First-principles data

| formula | symmetry | case | method | remark | result | measured |
|---|---|---|---|---|---|---|
| ordered Ge0.5Si0.5O2 | No. 9 | - | PBE | doubtful | directionally averaged hole effective mass (harmonic mean) 4.410 m₀ | - |
| ScGe2SbS5 | No. 156 | - | LDA | - | directionally averaged hole effective mass (harmonic mean) 0.499 m₀ | - |
| ordered In0.125Ga0.5Al0.375N | No. 8 | - | PBE | doubtful | directionally averaged hole effective mass (harmonic mean) 0.661 m₀ | - |
| cadmoselite (CdSe) | - | (0001) in-plane biaxial strain of -1.2% | PBE | - | directionally averaged hole effective mass (harmonic mean) 0.174 m₀; E_strain 2.398 meV atom⁻¹; average of the two in-plane principal stresses (tension taken as positive) -0.943 GPa | unstrained CdSe (P63mc): hole mass 0.6 m_e |
| LaInV2O8 | No. 119 | - | PBEsol | doubtful | directionally averaged hole effective mass (harmonic mean) 1.703 m₀ | - |
| ordered Hf0.5Ti0.5O2 | No. 109 | - | PBE | - | directionally averaged hole effective mass (harmonic mean) 2.368 m₀ | - |
| Sr2ZrSnO6 | No. 87 | biaxially strained by +1.5% in the (001) plane, cell otherwise fixed | PBEsol | doubtful | directionally averaged hole effective mass (harmonic mean) 2.218 m₀ | - |
| Na2O | Fm-3m | +4.5% shear strain between [001] and [110] | optB88-vdW | doubtful | directionally averaged hole effective mass (harmonic mean) 1.289 m₀ | - |
| BaCaYTaO6 | F-43m | - | PBEsol | doubtful | directionally averaged hole effective mass (harmonic mean) 1.366 m₀ | - |
| Ba2TiZrO6 | P4/mmm | -2% uniaxial strain along [100] | PBEsol | doubtful | directionally averaged hole effective mass (harmonic mean) 1.246 m₀ | - |
| Sc5BN6 | No. 155 | - | WC | - | directionally averaged hole effective mass (harmonic mean) 0.687 m₀ | - |
| Pb3GeSe4 | No. 123 | - | r2SCAN | - | directionally averaged hole effective mass (harmonic mean) 0.119 m₀ | - |
| 3C-GeC | - | (110) in-plane biaxial strain of -0.75% | GLLB-SC | - | directionally averaged hole effective mass (harmonic mean) 0.363 m₀ | - |
| ordered Ga0.2Al0.8As | No. 8 | uniaxial [001] strain of -1% | PBEsol | - | directionally averaged hole effective mass (harmonic mean) 0.217 m₀; E_strain 0.903 meV atom⁻¹; uniaxial stress (tension positive) -1.247 GPa | - |
| LiLaV2O7 | No. 119 | - | AM05 | doubtful: the gap is so narrow that the bands may be inverted | directionally averaged hole effective mass (harmonic mean) 1.352 m₀ | - |
| ordered Hf0.25Zr0.25Ti0.5O2 | No. 35 | uniaxial [100] strain of -1% | r2SCAN | - | directionally averaged hole effective mass (harmonic mean) 2.230 m₀; E_strain 1.475 meV atom⁻¹; uniaxial stress (tension positive) -4.133 GPa | - |